Within r2SCAN+rVV10//rev-vdW-DF2, MoF6 on silicon-terminated tetragonal MoSi2(112) with a pre-existing CH3 coverage of 6.5 per nm² (1.24 nm² cell) (remark: the same calculation in rev-vdW-DF2 missed its lab check on clean surfaces; the surface itself rearranges; the layer rearranges into a higher form than its reference, and a lower one may exist; the layer has a lower arrangement that the search missed; may include a further rebuilding of the surface) is found to have a chemisorption or physisorption energy (negative if bound) of -1.44 eV.
Al(Me-amd)Cl2 on the Al-terminated Ni2Al3(10-11) slab (Me-amd: N,N'-dimethylacetamidinate) was studied in rev-vdW-DF2 (remark: this method missed its lab check), where its chemisorption or physisorption energy (negative if bound) equals -2.71 eV and its reaction energy of formation from solid aluminum and the gases CH4, NH3, HCl and H2 equals -1.77 eV.
Cu(P(CH3)3)(acac) adsorbed on Al/Cu-terminated θ-CuAl2(101) (acac: acetylacetonate) was studied in optB88-vdW//rev-vdW-DF2 (remark: the same calculation in rev-vdW-DF2 missed its lab check; some starts fell apart, so it may be short-lived), where its chemisorption or physisorption energy (negative if bound) equals -2.86 eV and its reaction energy of formation from solid copper and the gases CH4, H2O, PH3 and H2 equals 3.97 eV.
Ru(dmpd)2 adsorbed on Ru(0001) precovered with 3.8 NH per nm² (1.59 nm² cell, dmpd: 2,4-dimethylpentadienyl) was studied in optB88-vdW//rev-vdW-DF2 (remark: the same calculation in rev-vdW-DF2 missed its lab check on clean surfaces), where its chemisorption or physisorption energy (negative if bound) equals -0.74 eV.
Within rev-vdW-DF2, MoO2Cl2 on B-precovered Mo(321) (16.2 B/nm²) (1.11 nm² cell) (remark: this method missed its lab check on clean surfaces; it may split as it lands; the search may have missed a lower arrangement of the layer) is found to have a chemisorption or physisorption energy (negative if bound) of -3.42 eV.
Within ωB97M-V//r2SCAN+rVV10, Ta(NMe2)5 adsorbed on fluorinated bixbyite In2O3(111), with 3.4 bridging F per nm² (coverage 0.56 per nm², intact) (remark: not checked against measurements; a bond of the surface opens) is found to have an E_slab+ads − E_slab − E_ads,free of -2.17 eV.
ZrBr4 adsorbed on Al-terminated D023-ZrAl3(110) was studied in r2SCAN+rVV10//rev-vdW-DF2 (remark: the same calculation in rev-vdW-DF2 missed its lab check), where its chemisorption or physisorption energy (negative if bound) equals -2.67 eV and its formation energy referenced to solid Zr and gas-phase HBr and H2 equals -8.59 eV.
Within rev-vdW-DF2, PtF6 adsorbed on Si-terminated PtSi(011) (axes b < a < c) precovered with 5.1 F per nm² (1.58 nm² cell) (remark: this method missed its lab check on clean surfaces; the surface itself rearranges; an adsorbed state may be short-lived) is found to have a chemisorption or physisorption energy (negative if bound) of -4.01 eV.
Within rev-vdW-DF2, CF2 adsorbed on bare TaC(100) (coverage 0.78 per nm², intact) (remark: the same calculation in r2SCAN+rVV10 missed its lab check; at best metastable, as a reacted form is lower in r2SCAN+rVV10) is found to have an E_slab+ads − E_slab − E_ads,free of -1.87 eV.
adsorbed Al(C2H5)3 on a NiAl(110) surface terminated by aluminum and nickel and already carrying 1.2 acetylacetonate ligands per square nanometer (1.64 nm² cell, acac: acetylacetonate) was studied in optB88-vdW//rev-vdW-DF2 (remark: the same calculation in rev-vdW-DF2 missed its lab check on clean surfaces), where its chemisorption or physisorption energy (negative if bound) equals -1.41 eV.
Within r2SCAN+rVV10//rev-vdW-DF2, Ir(Me-amd)(CO)2 adsorbed on Ir(111) precovered with 5.6 CO per nm² (1.61 nm² cell, Me-amd: N,N'-dimethylacetamidinate) (remark: the same calculation in rev-vdW-DF2 missed its lab check on clean surfaces) is found to have a chemisorption or physisorption energy (negative if bound) of -3.10 eV and a shift in adsorption energy vs. the clean surface (positive if weaker) of 0.86 eV.
acetic acid adsorbed on bare amorphous Al2O3 (coverage 0.90 per nm², intact) was studied in rev-vdW-DF2//r2SCAN+rVV10 (remark: not checked against measurements; one small patch, and a learned potential made the glass; at best metastable, as a reacted form is lower in r2SCAN+rVV10), where its E_slab+ads − E_slab − E_ads,free equals -1.76 eV.
CH3 adsorbed on Al/Rh-terminated RhAl(110) precovered with 5.9 P per nm² (1.01 nm² cell) was studied in optB88-vdW//rev-vdW-DF2 (remark: the same calculation in rev-vdW-DF2 missed its lab check on clean surfaces), where its chemisorption or physisorption energy (negative if bound) equals -2.52 eV and its shift in adsorption energy vs. the clean surface (positive if weaker) equals -0.69 eV.
Within rev-vdW-DF2//r2SCAN+rVV10, EtSH adsorbed on α-cristobalite SiO2(101) with 4.9 OCH3 per nm² (coverage 0.61 per nm², intact) (remark: not checked against measurements; distant slab atoms move, so it may depend on the cell's size; at best metastable, as a reacted form is lower in r2SCAN+rVV10) is found to have an E_slab+ads − E_slab − E_ads,free of -0.37 eV.
EtOH adsorbed on bare anatase TiO2(001) (coverage 0.78 per nm², intact) was studied in ωB97M-V//r2SCAN+rVV10 (remark: the real surface's reconstruction is left out; the surface is metastable, as it has a lower form; at best metastable, as a reacted form is lower in r2SCAN+rVV10; a bond of the surface opens), where its E_slab+ads − E_slab − E_ads,free equals -1.26 eV.
Within HSE06-D3//r2SCAN+rVV10, Zr(NMe2)4 adsorbed on bare MgO(100) (coverage 0.71 per nm², intact) (remark: not checked against measurements) is found to have an E_slab+ads − E_slab − E_ads,free of -2.40 eV.